First-principles data

1. TiOI in Pmmn, bands: r2scan, kelvin: 600: r²SCAN+DMFT on the frontier bands at 600 K, paramagnetic frontier-band DMFT gap in the paramagnetic phase 1.5 eV, frontier-band DMFT long-time local moment 1 Bohr magnetons, instantaneous on-site magnetic moment along a single axis from dynamical mean-field theory applied to the frontier bands 1 Bohr magnetons